Calculated properties

When the Cu 2p core level of Cu3Au-type PdCu₃ (reference: copper, in space group 225) is calculated with r2SCAN, the core-level binding energy referenced to the Fermi level is 932.29 eV, the core-level shift is -0.41 eV, the core-level shift in the initial-state approximation is -0.50 eV and the BE shift due to core-hole screening is 0.09 eV. When the Ba 3d core level of Ba2PtInO6 [R-3m] (reference: barium, in space group 229) is calculated with r2SCAN, the core-level binding energy referenced to the Fermi level is 778.51 eV, the core-level shift is -1.99 eV, the core-level shift in the initial-state approximation is -3.36 eV and the BE shift due to core-hole screening is 1.37 eV. When the Ta 4f7/2 core level of TaW [Fd-3m, #227] is calculated with HSE06, the core-level binding energy referenced to the Fermi level is 21.35 eV. We ran r2SCAN on the Y 3d core level of Y₅Co₅Ga [Cmcm, #63] (reference: yttrium, in space group 194) and found that its core-level binding energy referenced to the Fermi level is 155.81 eV, its core-level shift is 0.01 eV, its core-level shift in the initial-state approximation is -0.24 eV and its BE shift due to core-hole screening is 0.25 eV. We ran r2SCAN on the V 2p core level of VIr₃ [Pm-3m, #221] (reference: vanadium, in space group 229) and found that its core-level binding energy referenced to the Fermi level is 513.58 eV, its core-level shift is 1.48 eV, its core-level shift in the initial-state approximation is 1.59 eV and its BE shift due to core-hole screening is -0.11 eV. When the Ge 3d core level of rock-salt germanium(II) selenide [Fm-3m, #225] (reference: germanium, in space group 227) is calculated with r2SCAN, the core-level binding energy referenced to the Fermi level is 30.35 eV, the core-level shift is 0.99 eV, the core-level shift in the initial-state approximation is 1.11 eV and the BE shift due to core-hole screening is -0.11 eV. We ran r2SCAN on the Y 3d core level of YIrSi [Pnma] (reference: yttrium, in space group 194) and found that its core-level binding energy referenced to the Fermi level is 155.54 eV, its core-level shift is -0.26 eV, its core-level shift in the initial-state approximation is -0.76 eV and its BE shift due to core-hole screening is 0.51 eV. When the In 3d5/2 core level of fluorite-type PtIn₂ is calculated with HSE06, the core-level binding energy referenced to the Fermi level is 441.25 eV. When the Pd 3d5/2 core level of full-Heusler YPd₂Sb is calculated with HSE06, the core-level binding energy referenced to the Fermi level is 334.34 eV. We ran r2SCAN on the Sb 3d core level of CaAu₄Sb₂ [Pnma, #62] (reference: antimony, in space group 166) and found that its core-level binding energy referenced to the Fermi level is 527.95 eV, its core-level shift is -0.25 eV, its core-level shift in the initial-state approximation is -0.21 eV and its BE shift due to core-hole screening is -0.04 eV. When the Zn 2p core level of CeZn₁₁ [I4₁/amd, #141] (reference: zinc, in space group 194) is calculated with r2SCAN, the core-level binding energy referenced to the Fermi level is 1021.96 eV, the core-level shift is 0.16 eV, the core-level shift in the initial-state approximation is 0.21 eV and the BE shift due to core-hole screening is -0.06 eV. We ran r2SCAN on the Ge 3d core level of Zr₅Ge₃ [P6₃/mcm, #193] (reference: germanium, in space group 227) and found that its core-level binding energy referenced to the Fermi level is 28.32 eV, its core-level shift is -1.04 eV, its core-level shift in the initial-state approximation is -0.84 eV and its BE shift due to core-hole screening is -0.20 eV. We ran r2SCAN on the Mo 3d core level of Mo₂RuB₂ [Pnnm, #58] (reference: molybdenum, in space group 229) and found that its core-level binding energy referenced to the Fermi level is 227.98 eV, its core-level shift is 0.08 eV, its core-level shift in the initial-state approximation is 0.23 eV and its BE shift due to core-hole screening is -0.15 eV. We ran HSE06 on the Ni 2p3/2 core level of NiTiTe2 [Pmna] and found that its core-level binding energy referenced to the Fermi level is 850.38 eV. When the Ca 2p core level of CaAu₂Ge₂ [I4/mmm, #139] (reference: calcium, in space group 225) is calculated with r2SCAN, the core-level binding energy referenced to the Fermi level is 346.18 eV, the core-level shift is -0.02 eV, the core-level shift in the initial-state approximation is -0.49 eV and the BE shift due to core-hole screening is 0.47 eV. When the Te 3d core level of Cu2HgSnTe4 [I-42m] (reference: NiTe2, in space group 164) is calculated with r2SCAN, the core-level binding energy referenced to the Fermi level is 573.06 eV, the core-level shift is 0.44 eV, the core-level shift in the initial-state approximation is -0.27 eV and the BE shift due to core-hole screening is 0.71 eV. We ran r2SCAN on the Pd 3d core level of PdAl [P213] (reference: palladium, in space group 225) and found that its core-level binding energy referenced to the Fermi level is 336.91 eV, its core-level shift is 1.83 eV, its core-level shift in the initial-state approximation is 1.08 eV and its BE shift due to core-hole screening is 0.75 eV. We ran r2SCAN on the Sc 2p core level of CsCl-type ScAl (reference: scandium, in space group 194) and found that its core-level binding energy referenced to the Fermi level is 398.48 eV, its core-level shift is 0.18 eV, its core-level shift in the initial-state approximation is 0.04 eV and its BE shift due to core-hole screening is 0.14 eV. We ran r2SCAN on the Co 2p core level of CoGa₃ [P4₂/mnm, #136] (reference: CoTe2, in space group 164) and found that its core-level binding energy referenced to the Fermi level is 778.52 eV, its core-level shift is 0.46 eV, its core-level shift in the initial-state approximation is 0.53 eV and its BE shift due to core-hole screening is -0.06 eV. We ran r2SCAN on the V 2p core level of VMnAs [P4/nmm, #129] (reference: vanadium, in space group 229) and found that its core-level binding energy referenced to the Fermi level is 512.68 eV, its core-level shift is 0.58 eV, its core-level shift in the initial-state approximation is 0.62 eV and its BE shift due to core-hole screening is -0.03 eV. We ran r2SCAN on the Ge 3d core level of WGe₂ (tungsten digermanide) [I4/mmm, #139] (reference: germanium, in space group 227) and found that its core-level binding energy referenced to the Fermi level is 29.22 eV, its core-level shift is -0.14 eV, its core-level shift in the initial-state approximation is 0.14 eV and its BE shift due to core-hole screening is -0.28 eV. When the O 1s core level of cubic monostrontium ruthenate (reference: IrO2, in space group 136) is calculated with r2SCAN, the core-level binding energy referenced to the Fermi level is 529.36 eV, the core-level shift is -0.64 eV, the core-level shift in the initial-state approximation is -0.94 eV and the BE shift due to core-hole screening is 0.29 eV. When the Se 3d core level of Nb₃Se₅ [P1, #1] (reference: 2H-NbSe2, in space group 194) is calculated with r2SCAN, the core-level binding energy referenced to the Fermi level is 54.22 eV, the core-level shift is 1.12 eV, the core-level shift in the initial-state approximation is 0.87 eV and the BE shift due to core-hole screening is 0.25 eV. When the Ge 3d core level of orthorhombic tricopper germanide (reference: germanium, in space group 227) is calculated with r2SCAN, the core-level binding energy referenced to the Fermi level is 29.13 eV, the core-level shift is -0.23 eV, the core-level shift in the initial-state approximation is 0.23 eV and the BE shift due to core-hole screening is -0.46 eV. We ran r2SCAN on the Mo 3d core level of MoAl3 [C2/m] (reference: molybdenum, in space group 229) and found that its core-level binding energy referenced to the Fermi level is 227.38 eV, its core-level shift is -0.52 eV, its core-level shift in the initial-state approximation is -0.72 eV and its BE shift due to core-hole screening is 0.21 eV. We ran r2SCAN on the Cu 2p core level of MnCu₃ [Pm-3m, #221] (reference: copper, in space group 225) and found that its core-level binding energy referenced to the Fermi level is 932.92 eV, its core-level shift is 0.22 eV, its core-level shift in the initial-state approximation is 0.34 eV and its BE shift due to core-hole screening is -0.12 eV. We ran HSE06 on the P 2p3/2 core level of SrRh₂P₂ [I4/mmm, #139] and found that its core-level binding energy referenced to the Fermi level is 129.46 eV. We ran r2SCAN on the Ni 2p core level of Ni₂Ge (dinickel germanide) [Pnma, #62] (reference: NiAl, in space group 221) and found that its core-level binding energy referenced to the Fermi level is 852.61 eV, its core-level shift is -0.19 eV, its core-level shift in the initial-state approximation is -0.07 eV and its BE shift due to core-hole screening is -0.12 eV. We ran r2SCAN on the Pd 3d core level of PdSe (palladium monoselenide) [P4₂/m, #84] (reference: palladium, in space group 225) and found that its core-level binding energy referenced to the Fermi level is 336.10 eV, its core-level shift is 1.02 eV, its core-level shift in the initial-state approximation is 0.05 eV and its BE shift due to core-hole screening is 0.97 eV. When the Ni 2p core level of NiB [Cmcm] (reference: NiAl, in space group 221) is calculated with r2SCAN, the core-level binding energy referenced to the Fermi level is 853.46 eV, the core-level shift is 0.66 eV, the core-level shift in the initial-state approximation is 0.74 eV and the BE shift due to core-hole screening is -0.09 eV. When the Bi 4f core level of Y₂BiO₂ [I4/mmm, #139] (reference: bismuth, in space group 166) is calculated with r2SCAN, the core-level binding energy referenced to the Fermi level is 156.04 eV, the core-level shift is -0.96 eV, the core-level shift in the initial-state approximation is -0.62 eV and the BE shift due to core-hole screening is -0.34 eV. When the Zr 3d core level of Zr₆Co₇Al₁₆ [Fm-3m, #225] (reference: zirconium, in space group 194) is calculated with r2SCAN, the core-level binding energy referenced to the Fermi level is 178.79 eV, the core-level shift is -0.01 eV, the core-level shift in the initial-state approximation is -0.08 eV and the BE shift due to core-hole screening is 0.07 eV.